Simulation summary

methyl alcohol adsorbed on a bare (100)-oriented TiC substrate (undissociated, 0.82 molecules/nm²) was studied in r2SCAN+rVV10, where its deformation energy of the substrate equals 0.06 eV, its adsorbate strain energy (distortion/interaction analysis) equals 0.01 eV, its adsorbate-surface interaction energy relative to the deformed fragments equals -0.91 eV, its E_ads,nl (nonlocal dispersion part of the adsorption energy) equals -0.20 eV, its change in zero-point vibrational energy on adsorption equals 0.06 eV and its top harmonic vibrational wavenumber of the adsorbate equals 3717 cm⁻¹.
SrO-terminated tetragonal SrTiO3(001), hydroxylated with 3.3 two-Sr-bridging OH and 3.3 lattice OH per nm², with CH4 adsorbed (undissociated, 0.83 molecules/nm²) was studied in r2SCAN+rVV10 (remark: the real surface's reconstruction is left out; the surface is metastable, as it has a lower form), where its deformation energy of the substrate equals 0.01 eV, its adsorbate strain energy (distortion/interaction analysis) equals 0.00 eV, its adsorbate-surface interaction energy relative to the deformed fragments equals -0.26 eV, its E_ads,nl (nonlocal dispersion part of the adsorption energy) equals -0.13 eV, its change in zero-point vibrational energy on adsorption equals 0.04 eV and its top harmonic vibrational wavenumber of the adsorbate equals 3126 cm⁻¹.
Within r2SCAN+rVV10, O3 on fluorinated α-Al2O3(0001) (5.1 terminal and 5.1 bridging F per nm²) (undissociated, 0.73 molecules/nm²) is found to have a deformation energy of the substrate of 0.41 eV, an adsorbate strain energy (distortion/interaction analysis) of 0.05 eV, an adsorbate-surface interaction energy relative to the deformed fragments of -1.17 eV, an E_ads,nl (nonlocal dispersion part of the adsorption energy) of -0.20 eV, a change in zero-point vibrational energy on adsorption of 0.06 eV and a top harmonic vibrational wavenumber of the adsorbate of 1320 cm⁻¹.
Ta(NtBu)(NEt2)3 adsorbed on bare In0.5Ga0.5As(110) (coverage 0.51 per nm², intact) was studied in r2SCAN+rVV10 (remark: the alloy is an ordered stand-in), where its deformation energy of the substrate equals 0.54 eV, its adsorbate strain energy (distortion/interaction analysis) equals 0.98 eV, its adsorbate-surface interaction energy relative to the deformed fragments equals -3.04 eV and its E_ads,nl (nonlocal dispersion part of the adsorption energy) equals -1.05 eV.
MeOH adsorbed on graphite(0001) (undissociated, 0.77 molecules/nm²) was studied in r2SCAN+rVV10, where its deformation energy of the substrate equals 0.00 eV, its adsorbate strain energy (distortion/interaction analysis) equals 0.00 eV, its adsorbate-surface interaction energy relative to the deformed fragments equals -0.24 eV, its E_ads,nl (nonlocal dispersion part of the adsorption energy) equals -0.15 eV, its change in zero-point vibrational energy on adsorption equals 0.02 eV and its top harmonic vibrational wavenumber of the adsorbate equals 3803 cm⁻¹.
Within r2SCAN+rVV10, (2,4-dimethylpentadienyl)(ethylcyclopentadienyl)ruthenium adsorbed on bare θ-TaN(0001), ending in Ta (coverage 1.12 per nm², intact) (remark: the program warned about an electronic state; partly dissociated, with a bond stretched by over 18%; the surface is metastable, as it has a lower form; at best metastable, as a reacted form is lower in r2SCAN+rVV10) is found to have a deformation energy of the substrate of 0.40 eV and an E_ads,nl (nonlocal dispersion part of the adsorption energy) of -1.59 eV.
Within r2SCAN+rVV10, NH2 on freestanding 1L-MoSe2 (undissociated, 0.66 molecules/nm²) is found to have a deformation energy of the substrate of 0.00 eV, an adsorbate strain energy (distortion/interaction analysis) of 0.00 eV, an adsorbate-surface interaction energy relative to the deformed fragments of -0.21 eV, an E_ads,nl (nonlocal dispersion part of the adsorption energy) of -0.10 eV, a change in zero-point vibrational energy on adsorption of 0.07 eV and a top harmonic vibrational wavenumber of the adsorbate of 3448 cm⁻¹.
Within r2SCAN+rVV10, BF3 adsorbed on the clean GaAs(110) surface (undissociated, 0.74 molecules/nm²) is found to have a deformation energy of the substrate of 0.16 eV, an adsorbate strain energy (distortion/interaction analysis) of 1.02 eV, an adsorbate-surface interaction energy relative to the deformed fragments of -1.71 eV, an E_ads,nl (nonlocal dispersion part of the adsorption energy) of -0.20 eV, a change in zero-point vibrational energy on adsorption of -0.01 eV and a top harmonic vibrational wavenumber of the adsorbate of 1261 cm⁻¹.
W(NtBu)2(NMe2)2 adsorbed on Si0.5Ge0.5(100), with OH on each dimer's Si and H on its Ge, on alternate sides of the row (undissociated, 0.41 molecules/nm²) was studied in r2SCAN+rVV10 (remark: one random arrangement of the alloy), where its deformation energy of the substrate equals 0.09 eV, its adsorbate strain energy (distortion/interaction analysis) equals 0.09 eV, its adsorbate-surface interaction energy relative to the deformed fragments equals -1.15 eV and its E_ads,nl (nonlocal dispersion part of the adsorption energy) equals -0.63 eV.
SiF2 adsorbed on bare monoclinic ZrO2(-111) (coverage 0.75 per nm², intact) was studied in r2SCAN+rVV10 (remark: electrons probably enter the slab's conduction band, so it's sensitive to the cell and method; a bond of the surface opens), where its deformation energy of the substrate equals 6.44 eV, its adsorbate strain energy (distortion/interaction analysis) equals 0.04 eV, its adsorbate-surface interaction energy relative to the deformed fragments equals -8.08 eV, its E_ads,nl (nonlocal dispersion part of the adsorption energy) equals -0.21 eV, its change in zero-point vibrational energy on adsorption equals 0.12 eV and its top harmonic vibrational wavenumber of the adsorbate equals 1060 cm⁻¹.
CH4 on anatase TiO2(001) after fluorination, bearing 4.7 terminal F per square nanometre (undissociated, 0.78 molecules/nm²) was studied in r2SCAN+rVV10 (remark: the real surface's reconstruction is left out), where its deformation energy of the substrate equals 0.00 eV, its adsorbate strain energy (distortion/interaction analysis) equals 0.00 eV, its adsorbate-surface interaction energy relative to the deformed fragments equals -0.17 eV, its E_ads,nl (nonlocal dispersion part of the adsorption energy) equals -0.10 eV, its change in zero-point vibrational energy on adsorption equals 0.02 eV and its top harmonic vibrational wavenumber of the adsorbate equals 3147 cm⁻¹.
Within r2SCAN+rVV10, NH2 on 4H-polytype SiC(000-1) whose top C atoms each carry one H (undissociated, 1.02 molecules/nm²) (remark: at best metastable, as a reacted form is lower in r2SCAN+rVV10; a bond of the surface opens) is found to have a deformation energy of the substrate of 4.05 eV, an adsorbate strain energy (distortion/interaction analysis) of 0.02 eV, an adsorbate-surface interaction energy relative to the deformed fragments of -4.59 eV, an E_ads,nl (nonlocal dispersion part of the adsorption energy) of -0.07 eV, a change in zero-point vibrational energy on adsorption of 0.19 eV and a top harmonic vibrational wavenumber of the adsorbate of 3586 cm⁻¹.